Computed values

1. NaRuBiSbO6 (space group R3), +2.4% biaxial strain in the (0001) plane, other dimensions held: optPBE-vdW magnetic moment per atom 0.10 μB per atom
2. Ni₈Zn (space group #139): DFT-r2SCAN magnetic moment per atom 0.52 μB per atom
3. Co₂PtNiSi₄ (space group #38): OFR2 magnetic moment per atom 0.10 μB per atom
4. NbCo₂ (space group #194): rVV10 magnetic moment per atom 0.11 μB per atom
5. FePtCuNi2 (space group Cm), R3m order with 40% unlike pairs: DFT-r2SCAN magnetic moment per atom 0.89 μB per atom
6. NiPtAl₂ (space group #123), keeping the RhPtAl₂ lattice: DFT-PBEsol magnetic moment per atom 0.00 μB per atom
7. CoNi (space group #51), P = 20 GPa: DFT-r2SCAN magnetic moment per atom 1.29 μB per atom; vs experimental value: Co0.5Ni0.5 (alloy, Fm-3m) at ambient pressure: saturation moment per atom = 1.14 μB
8. H₆VO₃F₃ (space group #160), P = 3 GPa: DFT-PBEsol magnetic moment per atom 0.15 μB per atom